Computed values

Cu$_6$SnWSe$_8$ (F-43m) by DFT (r2SCAN) => per-axis rms displacement of Cu atoms from equilibrium at 0 K 0.051 angstrom, per-axis rms displacement of Sn atoms from equilibrium at 0 K 0.038 angstrom, per-axis rms displacement of W atoms from equilibrium at 0 K 0.031 angstrom, per-axis rms displacement of Se atoms from equilibrium at 0 K 0.042 angstrom
SrLa$_2$Se$_4$ (Fd-3m) by r²SCAN+rVV10 => per-axis rms displacement of Sr atoms from equilibrium at 0 K 0.048 angstrom, per-axis rms displacement of La atoms from equilibrium at 0 K 0.041 angstrom, per-axis rms displacement of Se atoms from equilibrium at 0 K 0.048 angstrom
BaGa2As2 (P21/c) by r²SCAN+rVV10 => per-axis rms displacement of Ba atoms from equilibrium at 0 K 0.042 angstrom, per-axis rms displacement of Ga atoms from equilibrium at 0 K 0.044 angstrom, per-axis rms displacement of As atoms from equilibrium at 0 K 0.043 angstrom
Heusler Au2ZrIn (Fm-3m) by DFT (r2SCAN) => per-axis rms displacement of Au atoms from equilibrium at 0 K 0.040 angstrom, per-axis rms displacement of Zr atoms from equilibrium at 0 K 0.040 angstrom, per-axis rms displacement of In atoms from equilibrium at 0 K 0.040 angstrom
ZnH$_2$Se$_2$O$_8$ (P2$_1$/c) by DFT (r2SCAN) => per-axis rms displacement of Zn atoms from equilibrium at 0 K 0.046 angstrom, per-axis rms displacement of H atoms from equilibrium at 0 K 0.137 angstrom, per-axis rms displacement of Se atoms from equilibrium at 0 K 0.040 angstrom, per-axis rms displacement of O atoms from equilibrium at 0 K 0.067 angstrom
MgZr$_4$N$_5$ (I4/m) by DFT (r2SCAN) => per-axis rms displacement of Mg atoms from equilibrium at 0 K 0.050 angstrom, per-axis rms displacement of Zr atoms from equilibrium at 0 K 0.032 angstrom, per-axis rms displacement of N atoms from equilibrium at 0 K 0.051 angstrom
TlBa3US6 (R-3c) by r²SCAN+rVV10 => per-axis rms displacement of Tl atoms from equilibrium at 0 K 0.045 angstrom, per-axis rms displacement of Ba atoms from equilibrium at 0 K 0.041 angstrom, per-axis rms displacement of U atoms from equilibrium at 0 K 0.030 angstrom, per-axis rms displacement of S atoms from equilibrium at 0 K 0.057 angstrom
CaTa$_2$O$_6$ (calcium metatantalate) (C2/m) by DFT (r2SCAN) => per-axis rms displacement of Ca atoms from equilibrium at 0 K 0.050 angstrom, per-axis rms displacement of Ta atoms from equilibrium at 0 K 0.027 angstrom, per-axis rms displacement of O atoms from equilibrium at 0 K 0.057 angstrom
Ba$_2$SnSe$_2$S$_2$ (P2$_1$/m) by r²SCAN+rVV10 => per-axis rms displacement of Ba atoms from equilibrium at 0 K 0.043 angstrom, per-axis rms displacement of Sn atoms from equilibrium at 0 K 0.039 angstrom, per-axis rms displacement of Se atoms from equilibrium at 0 K 0.053 angstrom, per-axis rms displacement of S atoms from equilibrium at 0 K 0.056 angstrom
Au$_2$InGaO$_6$ (C2/c) by DFT (r2SCAN) => per-axis rms displacement of Au atoms from equilibrium at 0 K 0.027 angstrom, per-axis rms displacement of In atoms from equilibrium at 0 K 0.037 angstrom, per-axis rms displacement of Ga atoms from equilibrium at 0 K 0.037 angstrom, per-axis rms displacement of O atoms from equilibrium at 0 K 0.056 angstrom
NiCo$_4$S$_8$ (F-43m) by DFT (r2SCAN) => per-axis rms displacement of Ni atoms from equilibrium at 0 K 0.041 angstrom, per-axis rms displacement of Co atoms from equilibrium at 0 K 0.042 angstrom, per-axis rms displacement of S atoms from equilibrium at 0 K 0.048 angstrom
Mg$_{30}$ZnFeO$_{32}$ (P4/mmm) by r²SCAN+U => per-axis rms displacement of Mg atoms from equilibrium at 0 K 0.047 angstrom, per-axis rms displacement of Zn atoms from equilibrium at 0 K 0.039 angstrom, per-axis rms displacement of Fe atoms from equilibrium at 0 K 0.038 angstrom, per-axis rms displacement of O atoms from equilibrium at 0 K 0.051 angstrom
V3SiC (Cmcm) by DFT (r2SCAN) => per-axis rms displacement of V atoms from equilibrium at 0 K 0.038 angstrom, per-axis rms displacement of Si atoms from equilibrium at 0 K 0.044 angstrom, per-axis rms displacement of C atoms from equilibrium at 0 K 0.050 angstrom
Ca$_2$HoTaO$_6$ (P2$_1$/c) by DFT (r2SCAN) => per-axis rms displacement of Ca atoms from equilibrium at 0 K 0.049 angstrom, per-axis rms displacement of Ho atoms from equilibrium at 0 K 0.030 angstrom, per-axis rms displacement of Ta atoms from equilibrium at 0 K 0.027 angstrom, per-axis rms displacement of O atoms from equilibrium at 0 K 0.058 angstrom
Ca2InRuO6 (P21/c) by DFT (r2SCAN) => per-axis rms displacement of Ca atoms from equilibrium at 0 K 0.048 angstrom, per-axis rms displacement of In atoms from equilibrium at 0 K 0.032 angstrom, per-axis rms displacement of Ru atoms from equilibrium at 0 K 0.029 angstrom, per-axis rms displacement of O atoms from equilibrium at 0 K 0.057 angstrom
BaCaAs$_2$ (P-6m2) by r²SCAN+rVV10 => per-axis rms displacement of Ba atoms from equilibrium at 0 K 0.040 angstrom, per-axis rms displacement of Ca atoms from equilibrium at 0 K 0.052 angstrom, per-axis rms displacement of As atoms from equilibrium at 0 K 0.046 angstrom
Zr$_3$TiN$_4$ (R-3m) by DFT (r2SCAN) => per-axis rms displacement of Zr atoms from equilibrium at 0 K 0.032 angstrom, per-axis rms displacement of Ti atoms from equilibrium at 0 K 0.042 angstrom, per-axis rms displacement of N atoms from equilibrium at 0 K 0.051 angstrom
SrGeSeO$_6$ (P312) by DFT (r2SCAN) => per-axis rms displacement of Sr atoms from equilibrium at 0 K 0.041 angstrom, per-axis rms displacement of Ge atoms from equilibrium at 0 K 0.034 angstrom, per-axis rms displacement of Se atoms from equilibrium at 0 K 0.032 angstrom, per-axis rms displacement of O atoms from equilibrium at 0 K 0.053 angstrom
FeTaO$_4$ (iron(III) tantalate) (P2/c) by r²SCAN+U => per-axis rms displacement of Fe atoms from equilibrium at 0 K 0.038 angstrom, per-axis rms displacement of Ta atoms from equilibrium at 0 K 0.027 angstrom, per-axis rms displacement of O atoms from equilibrium at 0 K 0.053 angstrom
Mg$_2$ScTaO$_6$ (R3) by DFT (r2SCAN) => per-axis rms displacement of Mg atoms from equilibrium at 0 K 0.050 angstrom, per-axis rms displacement of Sc atoms from equilibrium at 0 K 0.040 angstrom, per-axis rms displacement of Ta atoms from equilibrium at 0 K 0.027 angstrom, per-axis rms displacement of O atoms from equilibrium at 0 K 0.053 angstrom
double perovskite Sr$_2$InNbO$_6$ (P2$_1$/c) by DFT (r2SCAN) => per-axis rms displacement of Sr atoms from equilibrium at 0 K 0.042 angstrom, per-axis rms displacement of In atoms from equilibrium at 0 K 0.031 angstrom, per-axis rms displacement of Nb atoms from equilibrium at 0 K 0.031 angstrom, per-axis rms displacement of O atoms from equilibrium at 0 K 0.060 angstrom
Cd2SnGeAs4 (I-4) by r²SCAN+rVV10 => per-axis rms displacement of Cd atoms from equilibrium at 0 K 0.047 angstrom, per-axis rms displacement of Sn atoms from equilibrium at 0 K 0.039 angstrom, per-axis rms displacement of Ge atoms from equilibrium at 0 K 0.042 angstrom, per-axis rms displacement of As atoms from equilibrium at 0 K 0.043 angstrom
K3ZnH5 (I4/mcm) by DFT (r2SCAN) => per-axis rms displacement of K atoms from equilibrium at 0 K 0.068 angstrom, per-axis rms displacement of Zn atoms from equilibrium at 0 K 0.054 angstrom, per-axis rms displacement of H atoms from equilibrium at 0 K 0.171 angstrom
Ba$_2$Bi$_2$O$_2$Se$_3$ (C2/m) by r²SCAN+rVV10 => per-axis rms displacement of Ba atoms from equilibrium at 0 K 0.039 angstrom, per-axis rms displacement of Bi atoms from equilibrium at 0 K 0.035 angstrom, per-axis rms displacement of O atoms from equilibrium at 0 K 0.061 angstrom, per-axis rms displacement of Se atoms from equilibrium at 0 K 0.047 angstrom